Calculated properties

According to TASK, N_O near the a-Al$_{2}$O$_{3}$/a-InGaZnO$_{4}$ interface (within a-Al$_{2}$O$_{3}$, 5.2 Å beyond interface 2, first shell of 3 Al) (remark: one site in one model; a metastable level in HSE06; a nearby site is lower; a lower state of another sort isn't counted; includes a wider rearrangement of the stack; not converged with the cell's size; an unsure charge correction; the same calculation in HSE06 missed its lab check) has a transition level above valence band of amorphous InGaZnO4 (+4/+3) of 2.32 eV.
At the DFT-r2SCAN level, near-interfacial V_O defect with one Se atom added, a-SiO$_{2}$ on a-InGaZnO$_{4}$ (at a depth of 1.3 Å in amorphous InGaZnO$_{4}$ from interface 1) (remark: one site in one model; a metastable level in HSE06; the glass itself may hold the carrier; includes a wider rearrangement of the stack; the same calculation in HSE06 missed its lab check) shows a transition level above valence band of amorphous InGaZnO4 (+3/+2) of 0.60 eV, a transition level above valence band of amorphous InGaZnO4 (+2/+1) of 1.50 eV and a transition level above valence band of amorphous InGaZnO4 (+1/0) of 0.54 eV.